Computed values

| formula | theory | valence offset (film less substrate) [eV] | conduction offset (film less substrate) [eV] |
|---|---|---|---|
| Te(101̄0)/NaMgF₃(001) | r2SCAN+rVV10 with HSE06 band edges | 5.55 | -3.64 |
| LuVO₄(100)/hexagonal MoTe₂(0001) | r2SCAN+rVV10 with HSE06 band edges | -3.36 | -0.14 |
| I-42d CuBS2(103) on R-3c CaCO3(0001) | r2SCAN+rVV10 with HSE06 band edges | 2.38 | -2.01 |
| ZnSnSb₂(110)/TaRuSb(110) | r2SCAN+rVV10 with HSE06 band edges | 0.14 | -0.75 |
| In₂S₃(001)/Si₃Ge(110) [diamond structure (100)] | r2SCAN+rVV10 with HSE06 band edges | -1.35 | -0.24 |
| rhombohedral Al₂O₃(011̄2)/BeS(110) | r2SCAN+rVV10 with HSE06 band edges | -2.96 | 1.15 |
| Pbcn MgTe2O5(110) on P63/mmc InGaO3(0001) | r2SCAN+rVV10 with HSE06 band edges | 1.78 | 1.75 |
| MoO₃(100)/GaSb(110) | r2SCAN+rVV10 with HSE06 band edges | -2.17 | 0.42 |